Computed values

crystal & symmetry & system & theory & remark & result \\
\hline
monoclinic Al$_7$BN$_8$ & Cm & interstitial silicon atom, ordered phase of the alloy & G0W0@r2SCAN + r2SCAN relaxation energies & a lower state may be missing; the guest may have taken a host atom's site; an unsure finite-size correction; the host's gap may be too narrow; not converged with the cell's size; not checked against measurements & transition level (4+/2+) above E$_v$ 2.19 eV \\
alpha-alumina & R$\bar{3}$c & complex of a substitutional yttrium impurity at the aluminum site and an oxygen vacancy, net spin moment: 1 μB for charge +3, 0 μB for charge +2 & HSE06 hybrid DFT & - & triple donor level (3+/2+) above E$_v$ 0.26 eV; triple donor level (3+/2+) below E$_c$ 7.85 eV \\
HZO & P$\bar{1}$ & substitutional selenium impurity at the oxygen site, chemically ordered alloy, 2i lattice site, neighbour shell of 1 Hf, 2 Zr and 1 O with mean radius 2.20 Å & G0W0@r2SCAN + r2SCAN relaxation energies & an unsure finite-size correction; the host's gap may be too narrow; not converged with the cell's size; not checked against measurements & transition level (6+/4+) above E$_v$ 0.77 eV; transition level (4+/2+) above E$_v$ 1.58 eV \\
4H-silicon carbide & - & complex of a substitutional oxygen impurity at the carbon site and a substitutional titanium impurity at the silicon site, most favourable atomic arrangement for each defect charge & DD-r2SCAN & the spin is unsure; not checked against measurements & donor level (1+/0) above E$_v$ 2.38 eV; ∂(ε(+1/0) − E$_{VBM}$)/∂P 13 meV/GPa; ∂(E$_{CBM}$ − ε(+1/0))/∂P -10 meV/GPa \\
monoclinic hafnium oxide & - & complex of a substitutional tantalum impurity at the hafnium site and an interstitial nitrogen atom, most favourable atomic arrangement for each defect charge & HSE06 hybrid DFT & the pair may not be bound; not checked against measurements & transition level (2+/0) above E$_v$ 2.18 eV; ∂(ε(+2/0) − E$_{VBM}$)/∂P 15 meV/GPa; ∂(E$_{CBM}$ − ε(+2/0))/∂P -15 meV/GPa \\
B-niobium pentoxide & - & substitutional lanthanum impurity at the niobium site & r2SCAN with HSE06 band edges & less sure for a partly filled d or f shell; the host's gap is unsure & transition level (0/2-) above E$_v$ 1.74 eV; transition level (0/2-) below E$_c$ 2.32 eV \\
monoclinic IGZO & P2/m & complex of a gallium-on-zinc antisite and an indium vacancy, cation-ordered structure, In site coordinated by 6 O, average distance 2.19 Å, total magnetic moment 1 μB for q = +1 and 2 μB for q = 0, metastable configuration for q = +1 & DD-r2SCAN & may be a broken-symmetry spin state; one charge is never the lowest (negative U); the same atoms are lower as another defect & donor level (1+/0) above E$_v$ 1.21 eV; donor level (1+/0) below E$_c$ 2.87 eV \\
N-doped amorphous In-Ga-O (one N_O, In:Ga = 1:5) & - & O site, originally CN = 3 with r(O–Ga) = 1.84, 1.91, 1.95 Å & HSE06 hybrid DFT & a learned potential made the glass; not checked against measurements, and a related check on crystals missed; one site in one model & transition level (1+/1-) above E$_v$ 1.74 eV \\
C-type lanthanum oxide & - & substitutional niobium impurity at the lanthanum site, substitutional on Wyckoff letter d (multiplicity 24), surrounded by 6 oxygen atoms averaging 2.45 Å away & r2SCAN with HSE06 band edges & less sure for a partly filled d or f shell; r2SCAN misplaces the host's 4f levels; a charge may not be stable; the host's gap may be too narrow & double donor level (2+/1+) above E$_v$ 3.98 eV; double donor level (2+/1+) below E$_c$ 0.94 eV; donor level (1+/0) above E$_v$ 4.09 eV; donor level (1+/0) below E$_c$ 0.84 eV; double acceptor level (1-/2-) above E$_v$ 4.71 eV; double acceptor level (1-/2-) below E$_c$ 0.22 eV \\
Co_W–H_ad complex in free-standing monolayer 2H-WSe$_2$ & - & - & r2SCAN+rVV10 + spin-orbit coupling & such values missed their lab check & double acceptor level (1-/2-) above E$_v$ 1.78 eV; double acceptor level (1-/2-) below E$_c$ -0.37 eV; vacuum-aligned ε(-1/-2) -3.31 eV \\
rhombohedral bismuth telluride & R$\bar{3}$m & substitutional phosphorus impurity at the tellurium site, Wyckoff 6c, local environment 3 × Bi and 2 × Te, avg. neighbor distance 3.36 Å & HSE06 + a hydrogenic model with r2SCAN's band mass & spin-orbit coupling matters here, and is left out; not converged with the cell's size; this method missed its lab check & acceptor level (0/1-) above E$_v$ 0.00 eV; acceptor level (0/1-) below E$_c$ 0.86 eV \\
tetragonal strontium titanate & - & substitutional aluminum impurity at the titanium site, net spin moment: 2 μB for charge +1, 1 μB for charge 0 & HISS & one charge is never the lowest (negative U); depends on the cell's size; the host itself traps this carrier about as well; may include a distortion of the host itself; this method missed its lab check & donor level (1+/0) above E$_v$ 0.78 eV; donor level (1+/0) below E$_c$ 3.28 eV \\
YAG (Y3Al5O12) & Ia-3d & Pd on Al's site, on the 16a site with 6 O neighbours at a mean 1.92 Å & HSE06 hybrid DFT & less sure for a partly filled d or f shell; the host's gap may be too narrow & triple acceptor level (2-/3-) above E$_v$ 5.55 eV; triple acceptor level (2-/3-) below E$_c$ 0.74 eV \\
β-Ga2O3 & C2/m & Zr on Ga's site next to a vacancy of O, on the Ga site with 6 O neighbours at a mean 2.00 Å and the O site with 3 Ga neighbours at a mean 1.87 Å, net spin 1 μB at charge +2 and 0 μB at charge +1, in a metastable form at charge +2 & HSE06 hybrid DFT & one charge is never the lowest (negative U); the pair isn't bound at some charges & double donor level (2+/1+) above E$_v$ 1.53 eV; double donor level (2+/1+) below E$_c$ 2.68 eV \\
rutile magnesium fluoride & - & substitutional carbon impurity at the magnesium site & DD-RSH-CAM & the host's gap may be too wide & double acceptor level (1-/2-) above E$_v$ 10.44 eV; double acceptor level (1-/2-) below E$_c$ 3.77 eV; triple acceptor level (2-/3-) above E$_v$ 13.21 eV; triple acceptor level (2-/3-) below E$_c$ 1.00 eV; transition level (3-/4-) above E$_v$ 13.54 eV; transition level (3-/4-) below E$_c$ 0.68 eV \\
cubic InAl$_3$P$_4$ & P$\bar{4}$3m & substitutional hafnium impurity at the indium site, ordered phase of the alloy & DD-RSH-CAM & spin-orbit coupling matters here, and is left out; less sure for a partly filled d or f shell; this method missed its lab check & donor level (1+/0) above E$_v$ 2.08 eV; donor level (1+/0) below E$_c$ 0.47 eV \\
tetragonal zinc orthostannate & P4$_1$22 & substitutional arsenic impurity at the oxygen site, site 8d, coordination Zn ×3, Sn ×1, d$_{avg}$ = 2.04 Å & DD-RSH-CAM & the host's gap may be too wide; this method missed its lab check & transition level (5+/3+) above E$_v$ 2.87 eV; transition level (5+/3+) below E$_c$ 1.91 eV; transition level (3+/1+) above E$_v$ 3.12 eV; transition level (3+/1+) below E$_c$ 1.66 eV \\
magnesium aluminate spinel & Fd$\bar{3}$m & interstitial silver atom & r2SCAN with HSE06 band edges & a lower state may be missing; less sure for a partly filled d or f shell; an unsure finite-size correction; the host's gap may be too narrow & triple donor level (3+/2+) above E$_v$ 1.07 eV; triple donor level (3+/2+) below E$_c$ 6.11 eV \\
monoclinic zirconia & P2$_1$/c & substitutional barium impurity at the zirconium site, net spin moment: 2 μB for charge +2, 1 μB for charge +1 & r2SCAN meta-GGA & the same atoms are lower as another defect; one charge would lose its carrier to a band; the host itself traps this carrier about as well; this method missed its lab check & double donor level (2+/1+) above E$_v$ -0.07 eV; double donor level (2+/1+) below E$_c$ 4.22 eV \\
Al adatom on a freestanding SnO monolayer & - & - & rev-vdW-DF2 & the same atoms are lower as another defect; such values missed their lab check & double donor level (2+/1+) above E$_v$ -0.74 eV; double donor level (2+/1+) below E$_c$ 3.79 eV; vacuum-aligned ε(+2/+1) -6.33 eV; donor level (1+/0) above E$_v$ 0.92 eV; donor level (1+/0) below E$_c$ 2.13 eV; vacuum-aligned ε(+1/0) -4.67 eV \\
diamond cubic Si & Fd-3m & Ge on Si's site next to Te on Si's site, net spin 0 μB at charge +2 and 1 μB at charge +1 & DD-r2SCAN & - & double donor level (2+/1+) above E$_v$ 0.69 eV; double donor level (2+/1+) below E$_c$ 0.46 eV \\
zinc-blende gallium arsenide & F$\bar{4}$3m & complex of a substitutional oxygen impurity at the arsenic site and a gallium vacancy, net spin moment: 1 μB for charge -1, 0 μB for charge -2 & r2SCAN meta-GGA & this method missed its lab check & double acceptor level (1-/2-) above E$_v$ 0.35 eV; double acceptor level (1-/2-) below E$_c$ 0.60 eV \\
zinc-blende GeSi & - & substitutional palladium impurity at the silicon site & DD-RSH-CAM & less sure for a partly filled d or f shell & donor level (1+/0) above E$_v$ 0.21 eV; donor level (1+/0) below E$_c$ 0.80 eV \\
Al8SbAs7 & F-43m & Ta on Al's site, an ordered alloy, on the 16e site with 4 As neighbours at a mean 2.48 Å & HSE06 hybrid DFT & spin-orbit coupling matters here, and is left out; less sure for a partly filled d or f shell & donor level (1+/0) above E$_v$ 0.71 eV; donor level (1+/0) below E$_c$ 0.95 eV \\
interstitial Ru in a-SiCN:H with 21 at.% H & - & most stable site in each amorphous cell, cell-averaged & r2SCAN meta-GGA & not checked against measurements; the glass is a bond-switching model; charge or spin leaves the guest in some cells; an electronic state is unsure; the guest binds to a flaw of the glass in some cells & donor level (1+/0) above E$_v$ 0.41 eV \\
Ti-on-Mo substitutional defect in unsupported monolayer 2H-MoS$_2$ subjected to 2% equibiaxial compression & - & - & HSE06 hybrid DFT & such values missed their lab check & double acceptor level (1-/2-) above E$_v$ 1.82 eV; double acceptor level (1-/2-) below E$_c$ 0.68 eV; vacuum-aligned ε(-1/-2) -4.46 eV \\
hafnon (hafnium silicate) & - & complex of a substitutional boron impurity at the silicon site and a substitutional titanium impurity at the hafnium site, most favourable atomic arrangement for each defect charge & DD-r2SCAN & the pair may not be bound; its two charges lie on unlike sites or axes; not checked against measurements & double acceptor level (1-/2-) above E$_v$ 4.87 eV; ∂(ε(-1/-2) − E$_{VBM}$)/∂P 35 meV/GPa; ∂(E$_{CBM}$ − ε(-1/-2))/∂P -11 meV/GPa \\
α-calcium fluoride & - & substitutional sodium impurity at the calcium site, net spin moment: 1 μB for charge 0, 0 μB for charge -1 & r2SCAN meta-GGA & this method missed its lab check & acceptor level (0/1-) above E$_v$ 0.26 eV; acceptor level (0/1-) below E$_c$ 7.78 eV \\
Zn4SeS3 & P-43m & interstitial Si, an ordered alloy & DD-RSH-CAM & a lower state may be missing; this method missed its lab check & transition level (2+/0) above E$_v$ 2.11 eV; transition level (2+/0) below E$_c$ 1.60 eV \\
rhombohedral barium titanate & - & substitutional calcium impurity at the barium site & HSE06 hybrid DFT & the carriers may be the host's own; a charge may not be stable; the host's gap is unsure & transition level (2+/0) above E$_v$ 0.82 eV; transition level (2+/0) below E$_c$ 3.34 eV \\
orthorhombic silicon carbodiimide nitride & Aea2 & substitutional cadmium impurity at the silicon site & HSE06 hybrid DFT & the host's gap may be too narrow & transition level (2+/1-) above E$_v$ 1.12 eV; transition level (2+/1-) below E$_c$ 4.66 eV; double acceptor level (1-/2-) above E$_v$ 1.67 eV; double acceptor level (1-/2-) below E$_c$ 4.11 eV \\
cubic MgZn$_3$Se$_4$ & P$\bar{4}$3m & substitutional bismuth impurity at the magnesium site, ordered phase of the alloy & r2SCAN with HSE06 band edges + a polaron self-interaction correction & spin-orbit coupling matters here, and is left out; the host's gap may be too narrow & donor level (1+/0) above E$_v$ 2.08 eV; donor level (1+/0) below E$_c$ 0.56 eV \\